Simulation summary

formula	space group	case	functional	remark	result
Mo vacancy near the interface of amorphous SiO2 on monolayer MoS2	-	3.1 Å into the 2D MoS2 monolayer from interface 1, 6 S nearest neighbours	TASK	one site in one model; one charge is only metastable; includes a wider rearrangement of the stack; the carrier is trapped on other atoms nearby; not converged with the cell's size; a broken-symmetry spin state; the same calculation in HSE06 missed its lab check	transition level above valence band of monolayer MoS2 (-2/-3) 2.25 eV
clean Mo(110)	-	band of the antisymmetric Mo-O stretch of O bonded to three Mo (the higher in wavenumber of 2 such; one mode per cell) at the reacting site after the step OMe* → O* + CH3* (earlier: OMe is adsorbed alone), 1.1 nm² supercell	rev-vdW-DF2	such values missed their lab check in r2SCAN+rVV10; the product may have lower forms	harmonic wavenumber 401 cm-1
the aqueous reaction Si(NH2)2(NHSiH3)2 + H2O2 → SiH3(NH2) + Si(NH2)2(OOH)(NHSiH3)	-	undissociated molecules at 1 mol/L in pure water, no explicit solvent	r2SCAN-D4/SMD//B3LYP-D4	checked against only a few measurements	Gibbs energy of reaction at 25 °C -29.5 kJ/mol
hexagonal La2O3	P-3m1	nitrogen–hafnium defect pair (N(O)–Hf(La)), charge +1, spin 1/2, on the O site with 6 La at a mean 2.73 Å, about C1 symmetry, nucleus: Hf with 5 O at 2.04 to 2.19 Å and 1 N at 2.32 Å, part of the defect, 2.32 Å from the atom with the most spin	HSE	this charge is never the stable one; the isotropic part lacks core polarization	isotropic ¹⁷⁷Hf hyperfine coupling a -18.2 MHz; axial ¹⁷⁷Hf hyperfine coupling b (A∥ = a + 2b) 0.38 MHz
N2 adsorbed on Ru(0001) precovered with 1.3 cod per nm²	-	1.59 nm² cell, cod: 1,5-cyclooctadiene	r2SCAN+rVV10//rev-vdW-DF2	the same calculation in rev-vdW-DF2 missed its lab check on clean surfaces; the clean surface's cell may differ in width	change in adsorption energy from the clean surface (positive if weaker) -0.02 eV
ordered In0.75Al0.25As	P-43m	lithium replacing indium, ordered phase of the alloy	DD-RSH-CAM	-	distance from the Li atom to its nearest neighbour, As (charge 0) 2.45 Å; displacement of the Li atom from the lattice site (charge 0) 0.13 Å
monoclinic ZrO2	P21/c	Ga on Zr's site next to Ga on Zr's site, charge -1, spin 1/2, about C1 symmetry, nucleus: Zr with 7 O at 2.03 to 2.29 Å, 2.2 Å from the atom with the most spin	HSE	this charge is never the stable one; the isotropic part lacks core polarization	axial ⁹¹Zr hyperfine coupling b (A∥ = a + 2b) -1.29 MHz
Ta	Im-3m	interstitial B, most stable site, B next to 6 Ta	r²SCAN	rough, from a coarse k-mesh	relaxation volume 10.5 Å³
aminated monoclinic HfO2(001), with 3.8 bridging NH2 and 3.8 bridging OH per nm²	-	reaction N-H* + SiH3(NiPr2) → N-SiH3* + HNiPr2 (first ligand exchange), 1.06 nm² surface cell	transition-state theory on rev-vdW-DF2//r2SCAN+rVV10	r2SCAN+rVV10 missed its lab check on barriers; the products lie above the transition state	log10 of the rate constant of crossing the barrier in s⁻¹ (from the adsorbed state, 100 °C) -0.5; log10 of the rate constant of crossing the barrier in s⁻¹ (from the adsorbed state, 200 °C) 2.1; log10 of the rate constant of crossing the barrier in s⁻¹ (from the adsorbed state, 300 °C) 3.8; log10 of the rate constant of crossing the barrier in s⁻¹ (from the adsorbed state, 400 °C) 5.0
Zr-substituted R3m InGaZnO4 (In-site fraction 4%, dopant density 4.9×10²⁰ cm⁻³)	-	separate-layer Ga and Zn ordering, periodic doping with neutral dopants, undoped r2SCAN lattice constants kept, 3m site	r²SCAN	not checked against measurements	mean nearest-neighbor distance of Zr 2.140 Å; shortest nearest-neighbor distance of Zr 2.107 Å; longest nearest-neighbor distance of Zr 2.174 Å; displacement of Zr from the lattice site 0.22 Å; mean nearest-neighbor distance of the replaced atom in the undoped host 2.188 Å
HfZrO4	Pc	Mg on Hf's site next to Si on Hf's site, polar orthorhombic phase, Hf and Zr in alternate (001) planes, charge -1, spin 1/2, about C1 symmetry, nucleus: O with 1 Si at 1.60 Å and 1 Zr at 2.20 Å, 2.72 Å from the atom with the most spin	HSE	this charge is never the stable one	principal ¹⁷O hyperfine value (smallest in size) -2.14 MHz; principal ¹⁷O hyperfine value (middle in size) -2.32 MHz; principal ¹⁷O hyperfine value (largest in size) -23.2 MHz; core-polarization part of the isotropic ¹⁷O hyperfine coupling 5.66 MHz
In-Ga-Zn oxide (amorphous, 2:3:1 metal atomic ratio)	-	O atom (bonded to 1 In, 1 Ga and 1 Zn; 2.93 Å from the defect) at interstitial H (charge -1; as a hydroxyl; nearest metals Ga at 2.3 Å, Ga at 2.4 Å, In at 2.7 Å, In at 2.8 Å and In at 3.0 Å)	r²SCAN	such values missed their lab check; a learned potential made the glass; metals trap two of the electrons, and in HSE06 such forms are almost never as stable as charge +1; includes a lasting rearrangement of the glass	quadrupole coupling C_Q of ¹⁷O 4.96 MHz; field-gradient asymmetry η 0.27
TiAlN2	I41/amd	Pd migration by the interstitial mechanism, an ordered alloy	r²SCAN	-	Bader charge of Pd (in the lowest state) -0.54 e; magnetic moment of Pd (in the lowest state) 0 μB; relaxation volume (in the lowest state) 26.3 Å³; shortest Pd-N distance (in the lowest state) 1.95 Å; shortest Pd-Al distance (in the lowest state) 2.16 Å; shortest Pd-Ti distance (in the lowest state) 2.39 Å
oxygen vacancy near the Al2O3/GaN(0001) interface	-	2.9 Å into the amorphous Al2O3 from interface 2, the N face, (000-1), of GaN against Al2O3, total charge +1, reaction: H in the O vacancy → the vacancy + H on a nearby anion	r2SCAN + harmonic transition-state theory	one path at one site in one model; the products have a lower arrangement; only H's modes are counted; no tunnelling; not checked against measurements	kinetic isotope effect on the reverse rate, hydrogen over deuterium (at 125 °C) 3.8; kinetic isotope effect on the reverse rate, hydrogen over deuterium (at 400 °C) 2.4
amorphous gallium-zinc oxide (5:1 Ga:Zn)	-	O atom (bonded to 3 Ga; 3.38 Å from the defect) at interstitial H (charge -1; as a hydroxyl; nearest metals Ga at 2.4 Å, Ga at 2.5 Å, Ga at 2.6 Å, Ga at 2.6 Å and Ga at 2.9 Å)	LAK on r2SCAN geometries	such values missed their lab check; a learned potential made the glass; metals trap two of the electrons; includes a lasting rearrangement of the glass	quadrupole coupling C_Q of ¹⁷O 4.87 MHz
gas-phase dissociative ionization e⁻ + MnEt(CO)5 → MnEt(CO)4 + CO⁺ + 2 e⁻	-	-	ωB97M-V//ωB97X-D3(BJ)	not checked against measurements	thermochemical threshold energy at 0 K 15.08 eV